Calculated properties

* Zn2NI [Pnma], holes: r2SCAN + spin-orbit coupling largest ratio of power factor to scattering time at 300 K 14 ×10¹⁰ W/(m K² s), largest ratio of power factor to scattering time at 600 K 25 ×10¹⁰ W/(m K² s), largest ratio of power factor to scattering time at 900 K 28 ×10¹⁰ W/(m K² s)
* Ag2GeTe3 [Cmc21], electrons as charge carriers: HSE06 + spin-orbit coupling (S²σ/τ)_max at T = 300 K subject to abs(S) ≥ 100 μV/K 6.9 ×10¹⁰ W/(m K² s)
* xenotime YPO4 [I41/amd]: r²SCAN percent a-axis strain at 1% volumetric strain 0.42, linear strain along c (%) per 1% increase in volume 0.16
* K3B6O10Br [R3m]: r²SCAN largest linear electro-optic coefficient 1.07 pm/V, (n³r)_max 4.30 pm/V, largest n³r divided by the dielectric constant along the field 0.84 pm/V
* LiSr2Fe2N3 [C2/c]: r²SCAN magnetization M 0.0 Bohr magnetons per atom
* CsAgSe4 [P212121]: r²SCAN mh* (Fröhlich model) 1.9 m_e, Fröhlich-model mass m* of conduction electrons 1.1 m_e
* BaMg2Bi2 [P-3m1], T = 300 K: r2SCAN+rVV10 wavenumber below which modes carry 50% of the heat in a polycrystal with 100 nm grains 54 cm^-1, wavenumber below which modes carry 90% of the heat in a polycrystal with 100 nm grains 77 cm^-1
* Ba2AuP [R3m]: HSE high-frequency relative permittivity 8.25, optical refractive index 2.87, refractive index anisotropy (Δn) 0.261, R (below Eg) 0.234, electronic polarisability 24.2 Å³ per formula unit
* LaPd5 [P6/mmm]: r²SCAN phonon cutoff energy 34 meV
* Ge2TeS2 [Cc], T = 300 K: r2SCAN+rVV10 wavenumber below which modes carry 50% of the heat in a polycrystal with 100 nm grains 26 cm^-1, wavenumber below which modes carry 90% of the heat in a polycrystal with 100 nm grains 109 cm^-1
* Ca2NCl [R-3m], holes: r2SCAN + spin-orbit coupling (remark: The holes are so heavy that they may hop rather than move in bands, which the calculation assumes) thermopower at 300 K for a doping level of 1e+18 cm⁻³ 846 uV/K, thermopower at 300 K for a doping level of 1e+19 cm⁻³ 647 uV/K, thermopower at 300 K for a doping level of 1e+20 cm⁻³ 449 uV/K, thermopower at 300 K for a doping level of 1e+21 cm⁻³ 251 uV/K
* CsAg3S2 [C2/m]: r²SCAN ωLO,max 266 cm^-1
* CuInZrSe3 [Cmcm]: r²SCAN F_vib(50 K) 21 meV/atom, F_vib(100 K) 14 meV/atom, F_vib(200 K) -14 meV/atom, F_vib(298 K) -53 meV/atom, F_vib(600 K) -218 meV/atom, F_vib(1000 K) -495 meV/atom
* MoPt2 [Immm]: r²SCAN density of states at the Fermi level with spin-orbit coupling 0.60 per eV per atom
* GeVF4 [Pmn21]: r2SCAN+U mean atomic volume 14 Å³ per atom
* ZnBeTe2 [Cm]: HSE high-frequency relative permittivity 7.11, optical refractive index 2.67, refractive index anisotropy (Δn) 0.020, R (below Eg) 0.207, electronic polarisability 16.1 Å³ per formula unit
* BaAgGaF6 [P312], electrons as charge carriers: r2SCAN + spin-orbit coupling largest ratio of power factor to scattering time at 300 K 3.2 ×10¹⁰ W/(m K² s), largest ratio of power factor to scattering time at 600 K 8.8 ×10¹⁰ W/(m K² s), largest ratio of power factor to scattering time at 900 K 16 ×10¹⁰ W/(m K² s)
* BaGa2GeSe6 [P1]: r2SCAN+rVV10 (remark: without LO-TO splitting) ω_max(Γ) 293 cm^-1
* Ba2SnSe2S2 [P21/m], holes: r2SCAN + spin-orbit coupling thermopower at 300 K for a doping level of 1e+18 cm⁻³ 488 uV/K, thermopower at 300 K for a doping level of 1e+19 cm⁻³ 294 uV/K, thermopower at 300 K for a doping level of 1e+20 cm⁻³ 125 uV/K, thermopower at 300 K for a doping level of 1e+21 cm⁻³ 24 uV/K
* Ba2ZnAs2 [Ibam], holes: r2SCAN + spin-orbit coupling (remark: The undoped crystal's own electrons and holes change the coefficient by 10 μV/K or more up to 10¹⁹ per cm³ at 900 K, and the second set's often at heavier doping and lower temperature too. Those values hang on the gap, and on giving electrons and holes the same relaxation time. r2SCAN usually makes a gap too narrow. HSE06 gives these bands a gap of 1.11 eV) thermopower at 600 K for a doping level of 1e+18 cm⁻³ 700 uV/K, thermopower at 600 K for a doping level of 1e+19 cm⁻³ 503 uV/K, thermopower at 600 K for a doping level of 1e+20 cm⁻³ 306 uV/K, thermopower at 600 K for a doping level of 1e+21 cm⁻³ 113 uV/K
* Mg3Se2S [Immm], T = 300 K: r²SCAN lattice thermal conductivity 5.8 W/mK, isotope-pure lattice thermal conductivity (LTC) 5.9 W/mK, lattice thermal conductivity at a crystallite size of 100 nm 3.1 W/mK, phonon thermal diffusivity 2.9 mm²/s, isochoric heat capacity per unit volume 1.97 MJ/(m³ K), heat-capacity-weighted anharmonic phonon linewidth as a percentage of frequency 3.0
* BaCr2O4 [Pmmn]: r2SCAN+U energy above the convex hull 0.0 meV/atom, ρ 5.37 g/cm³; vs measured: BaCr2O4 (orthorhombic): density 4.9 g/cm³
* K2CuAs [Cmcm], electrons as charge carriers: r2SCAN + spin-orbit coupling thermopower at 900 K for a doping level of 1e+18 cm⁻³ -571 uV/K, thermopower at 900 K for a doping level of 1e+19 cm⁻³ -375 uV/K, thermopower at 900 K for a doping level of 1e+20 cm⁻³ -197 uV/K, thermopower at 900 K for a doping level of 1e+21 cm⁻³ -92 uV/K
* Co2MnSi [P4/mmm]: GGA-PBEsol intrinsic resistivity at 300 K 7 μΩ·cm; vs measured: Co2MnSi (full-Heusler, Fm-3m): resistivity 21.7 μΩ cm (300 K, given as conductivity)
* tetragonal SiS2 [I-42d]: r²SCAN (remark: signs depend on the cell's orientation) piezoelectric tensor component e14 0.01 C/m2, piezoelectric tensor component e36 0.16 C/m2
* Rb2(OH)Br [P21/m]: r2SCAN+rVV10 and r2SCAN frequency of the strongest IR mode 521 cm^-1, integrated intensity of the strongest infrared absorption band 226 km/mol, total infrared intensity 761 km/mol, ωLO,max 3751 cm^-1
* β-GaO(OH) [Pmn21], at 600 K: r²SCAN κ_lat (a axis) 7.8 W/mK, LTC along the b-axis 4.6 W/mK, κL,c 4.9 W/mK
* Ba2NbN3 [C2/c]: r²SCAN NN Nb–N separation 1.90 Å, NN Ba–N separation 2.76 Å
* Ba3P4O13 [P-1], T = 300 K: r²SCAN wavenumber below which modes carry 50% of the heat in a polycrystal with 100 nm grains 50 cm^-1, wavenumber below which modes carry 90% of the heat in a polycrystal with 100 nm grains 490 cm^-1
* HfTiO4 [I41md]: r²SCAN frequency of the strongest IR mode 209 cm^-1, integrated intensity of the strongest infrared absorption band 3284 km/mol, total infrared intensity 10885 km/mol, ωLO,max 759 cm^-1
* BaY2O2 [I4/mmm]: r2SCAN+rVV10 percent a-axis strain at 1% volumetric strain 0.28, linear strain along c (%) per 1% increase in volume 0.45
* RbSm3F10 [Fm-3m]: r²SCAN frequency of the strongest IR mode 250 cm^-1, integrated intensity of the strongest infrared absorption band 1400 km/mol, total infrared intensity 3813 km/mol, ωLO,max 529 cm^-1